Calculated properties

wurtzite GaN (P63mc), Sr on Ga's site, charge -1, no free-carrier scattering, 1e20 defects/cm³, averaged over directions | HSE06 (partly with r2SCAN force constants) + T-matrix and Boltzmann transport (remark: the same calculation in r2SCAN missed its lab check on dopants that give free carriers; the defect's scattering is probably a little low; from a small supercell, whose images affect the defect strongly) | phonon thermal conductivity at 200 K 138 W/(m·K) | phonon thermal conductivity at 400 K 81.4 W/(m·K) | phonon thermal conductivity at 600 K 59.9 W/(m·K)
the aqueous cleavage of the Si-O bond of Si(OH)3-OSi(OH)3 (a cluster model of SiO2) by F⁻, 6 further explicit waters, etchant at 1 mol/L, associative path | ωB97M-V/C-PCM//B3LYP-D4 (remark: this method missed its lab check; the change with temperature is unreliable) | log10(k_Eyring/s⁻¹) per bond at 80 °C with 1 mol/L etchant 3.9